{"formula": "α-cristobalite SiO2(101) with 4.9 Q3 silanols (single Si-OH) per nm²", "case": "reaction O-As(OEt)2* + Sb(SiMe3)3 → O-As(OEt)(Sb(SiMe3)2)* + SiMe3(OEt) (ligand swap with a co-reactant; following O-H* + As(OEt)3 → O-As(OEt)2* + EtOH; the grafted As is bonded to one O of the surface), in-plane supercell area 1.63 nm²", "xc": "r2SCAN+rVV10", "d(As–Sb) at the TS (bond formed) [Å]": 3.49, "d(Si–O) at the TS (bond formed) [Å]": 1.92, "TS bond length of the Sb–Si bond that is cleaved [Å]": 3.15, "TS bond length of the As–O bond that is cleaved [Å]": 1.90, "lower bound on the TS imaginary frequency [cm-1]": 62}